Simulation summary

compound & system & theory & remark & result \\
\hline
reactant complex of the gas-phase ligand exchange MoO2(acac)2 + AlH3 → MoH(O)2(acac) + AlH2(acac) & singlet; acac: acetylacetonate & r²SCAN-D4//ωB97X-D3(BJ) (ωB97X-V for some structures) & not checked against measurements & relative enthalpy at 298 K (vs. separated reactants) -128.4 kJ mol⁻¹ \\
Ni/Si-terminated NiSi(111) with adsorbed SiF2 & - & detailed balance with unit sticking on rev-vdW-DF2 & this method missed its lab check on binding energies; some starts fell apart, so it may be short-lived & lg(k_des/s⁻¹) at T = 200 °C -4.4; lg(k_des/s⁻¹) at T = 300 °C -0.7; lg(k_des/s⁻¹) at T = 400 °C 1.8 \\
atomic F adsorbed on hydroxylated monoclinic HfO2(-111), with 2.3 terminal OH and 2.3 bridging OH per nm² & coverage 0.76 per nm² & r²SCAN+rVV10 & - & surface deformation energy 2.00 eV; interaction energy (E_int) of the distorted fragments, adsorbate and surface -4.98 eV; non-local dispersion part of the adsorption energy -0.11 eV; ZPE change on adsorption 0.06 eV; top harmonic vibrational wavenumber of the adsorbate 440 cm-1 \\
trigonal YOF & As interstitial, with the pure elements as reservoirs & hybrid DFT (HSE06) & a lower state may be missing; the guest may have taken a host atom's site; an unsure finite-size correction; not checked against measurements & defect formation energy of the +5 charge state for E_F at the valence band edge -6.47 eV \\